Within r²SCAN+rVV10, Cd2Ge2As3P (space group C2) is found to have a Vzz(P) of -6.74 ×10²¹ V/m² and a (Vxx − Vyy)/Vzz at the P site of 0.81.
Ga9Co3Nd2 (space group No. 63) was studied in DFT-r2SCAN, where its nearest-neighbour Co–Ga distance equals 2.52 Å and its nearest-neighbour Nd–Ga distance equals 3.00 Å.
RbBeScSe3 (space group P21/m) was studied in r²SCAN+rVV10 shifted to the HSE06 gap, where its static refractive index n(0) equals 2.30, its electronic part of the relative permittivity (εel) equals 5.28, its 589 nm refractive index equals 2.46, its static electronic birefringence equals 0.168, its Δn at 589 nm equals 0.260 and its optical absorption edge at 1 μm⁻¹ (direct transitions only) equals 2.95 eV.
MnKRbCl4 (space group No. 11) was studied in r²SCAN+U+rVV10, where its Rb 4p orbital occupancy per atom equals 6.0, its Rb 4p-band center vs. VBM (occupied states) equals -9.27 eV, its K 3p orbital occupancy per atom equals 6.0, its K 3p-band center vs. VBM (occupied states) equals -12.02 eV, its Mn 3d orbital occupancy per atom equals 5.2 and its Mn 3d-band center vs. VBM (occupied states) equals -2.50 eV.
Within DFT-r2SCAN, Ni2ScSb (space group No. 194) is found to have an avg. Bader charge (Sc) of 1.59 e, an avg. Bader charge (Ni) of -0.64 e and an avg. Bader charge (Sb) of -0.30 e.
Within r²SCAN+U, Tl2CuF8 (space group C2/m) is found to have an E_above_hull of 19 meV per atom, a ρ of 7.17 g/cm^3 and a DFT+SOC formation energy of -1.938 eV atom⁻¹.
L12 Rh3Hf was studied in DFT-r2SCAN, where its avg. Bader charge (Hf) equals 1.79 e and its avg. Bader charge (Rh) equals -0.60 e.
Ir2TiZr (space group No. 63) was studied in DFT-r2SCAN, where its incompressibility equals 208 GPa.